DFT results

Q: What does r2SCAN+rVV10 give for Sr8Bi5I [I-4]?
A: The total magnetic moment per atom is 0.00 μB per atom.

Q: What does r2SCAN meta-GGA give for monoclinic Sc6AsS5 [C2/m]?
A: The total magnetic moment per atom is 0.00 μB per atom.

Q: What does r2SCAN+rVV10 give for orthorhombic Ba5Bi3O [Pnma]?
A: The total magnetic moment per atom is 0.00 μB per atom.

Task: estimate the r2SCAN meta-GGA result for Sc4Se3S [R-3m].
Answer: total magnetic moment per atom 0.00 μB per atom

Q: What does r2SCAN meta-GGA give for trigonal K2BaBi3O9 [P-3m1]?
A: The total magnetic moment per atom is 0.00 μB per atom.

Task: estimate the r2SCAN+rVV10 result for monoclinic Sr2Cu2ThSe5 [C2/m].
Answer: total magnetic moment per atom 0.00 μB per atom

Task: estimate the DFT (PBEsol) result for Ca2Pd3Bi4 [I4/mmm].
Answer: total magnetic moment per atom 0.00 μB per atom

Task: estimate the r2SCAN meta-GGA result for hexagonal KAg3Zn2 [P6/mmm].
Answer: total magnetic moment per atom 0.00 μB per atom

Task: estimate the r2SCAN meta-GGA result for tetragonal Zr2Zn [I4/mcm].
Answer: total magnetic moment per atom 0.00 μB per atom

Q: What does r2SCAN meta-GGA give for tetragonal ScZr2Bi [P42/mmc] (remark: the magnetic order is undecided)?
A: The total magnetic moment per atom is 0.03 μB per atom.

Q: What does vdW-DF3-opt2 give for tetragonal CaRuB [P4/nmm]?
A: The total magnetic moment per atom is 0.00 μB per atom.

Q: What does r2SCAN+rVV10 give for tetragonal NaZn2InTe4 [I-4]?
A: The total magnetic moment per atom is 0.00 μB per atom.

Task: estimate the r2SCAN meta-GGA result for orthorhombic ZnCrN2 [Pna21].
Answer: total magnetic moment per atom 0.50 μB per atom

Task: estimate the r2SCANh result for tetragonal ordered Ba0.25Sr0.75TiO3 [P4/mmm].
Answer: total magnetic moment per atom 0.00 μB per atom

Q: What does optB86b-vdW give for NaAlH4 [I41/a]?
A: The total magnetic moment per atom is 0.00 μB per atom.

Q: What does HSE06 hybrid DFT give for layered hexagonal MgMoN2?
A: The total magnetic moment per atom is 0.00 μB per atom.